DFT results

Within r²SCAN, hexagonal intermetallic BaSr₂Au₆ (space group P6/mmm) is found to have a states at Fermi level with spin-orbit coupling of 0.32 per eV per atom. rhombohedral barium nickel gold germanide (Ba₂NiAu₆Ge) (space group R3̄m) was studied in r²SCAN, where its nearest neighbours (Ni–Au) equals 2.50 Å, its nearest neighbours (Au–Ge) equals 2.52 Å and its nearest neighbours (Ba–Au) equals 3.54 Å. Within r²SCAN, monoclinic barium chromium protactinium sulfide (Ba₂CrPaS₆) (space group P2₁/c) is found to have an energy above hull of 0.0 meV/atom, a cohesive energy of 5.11 eV/atom, a density of 5.07 g/cm³ and a formation energy with spin-orbit coupling of -1.950 eV/atom. Within r²SCAN, hexagonal intermetallic YPd₃ (space group P6₃/mmc) is found to have a wavelength (dip in reflectance) of 710 nm and a reflectance (dip in reflectance) of 45 %.